Computed values

* La2Ni2Tl intermetallic (space group Pbam): DFT (PBE) unit cell dimension a 7.728 Å, lattice parameter b 15.59 Å, unit-cell edge length c 3.872 Å
* praseodymium nickel titanium oxide (Pr2NiTiO6) (space group Fm-3m), at 8 GPa: DFT (r2SCAN) calculated energy gap 0.00 eV
* wurtzite BeS: DFT (PBE) enthalpy of formation -1.05 eV per atom [measured: BeS (F-43m): formation enthalpy -55.8 kcal/mol (298 K)]
* paraelectric hexagonal YMnO3: DFT (PBE) (remark: doubtful: it includes the strain energy of another functional's geometry) enthalpy of formation -2.71 eV per atom
* cadmium zinc telluride (CdZn3Te4) (space group P3m1), (0001) biaxial strain, ε = -2.4%: bond-order (force field) energy relative to the unstrained structure 9.120 meV per atom, average in-plane normal stress (+ tensile, − compressive) -2.221 GPa
* Mo2SSe3, 2D form: DFT (PBEsol) (remark: doubtful) E_vac − E_VBM 5.65 eV
* Ru2FeBi intermetallic (space group Fm-3m): SevenNet-l3i5 (machine-learned potential) cell volume per atom 16.0 Å^3/atom
* hcp Lu, -2.25% uniaxial deformation along [0001]: DFT (PBEsol) electronic DOS in a window of about ±0.2 eV centered on the Fermi energy 1.638 states/eV per atom, Fermi-surface average of vF 3.156 10⁵ m/s